Calculated properties

[DD-RSH-CAM] MgZnO2 [Pmc2_1], N_{O} center (next to 3 Mg and 1 Zn), 1 in 16: calculated energy gap between occupied and unoccupied states = 4.074 eV, total magnetic moment per cell = 1 μB, maximum spin magnetic moment on a single atom = 0.566 μB
[HSE06] CsICl6 [R-3m], S substituting for Cl, 1 in 24: calculated energy gap between occupied and unoccupied states = 1.606 eV, total magnetic moment per cell = 1 μB, maximum spin magnetic moment on a single atom = 0.718 μB
[rVV10] Sn2Ge2S3Se5 [P3m1], Bi substituting for Sn (next to 6 Se), 1 in 6 (remark: doubtful: it relaxed to a cell whose proportions differ from the given one's by over 8%): calculated energy gap between occupied and unoccupied states = 0.000 eV
[PBE0] OII-hafnia, Gd_{Hf} center, 12.5% Gd: calculated energy gap between occupied and unoccupied states = 0.000 eV